Calculated properties

r2SCAN meta-GGA predicts that magnesium metagermanate ilmenite has an electronic permittivity by r2SCAN of 3.37.
r2SCAN meta-GGA gives wurtz-stannite copper zinc silicon sulfide an electronic permittivity by r2SCAN of 6.69.
r2SCAN meta-GGA predicts that SrGa2As2 [P2/m] has an electronic permittivity by r2SCAN of 11.50.
r2SCAN meta-GGA gives AsTeSe2 [P1] an electronic permittivity by r2SCAN of 4.66.
r2SCAN meta-GGA gives LaF3 (lanthanum trifluoride) [P6_3/mmc] an electronic permittivity by r2SCAN of 2.76.
r2SCAN meta-GGA gives TlCaAsO4·6H2O [Pmn2_1] an electronic permittivity by r2SCAN of 2.57.
r2SCAN meta-GGA predicts that chalcopyrite silver aluminium sulfide [I-42d] has an electronic permittivity by r2SCAN of 5.26.
r2SCAN meta-GGA gives Sc2(SeO3)3 (scandium selenite) [P6_3/m] an electronic permittivity by r2SCAN of 3.35.